r²SCAN+D3(BJ)-ATM gives Ti2CSi MAX phase an electronic density of states near the Fermi level (within about 0.4 eV) of 0.362 states/eV per atom.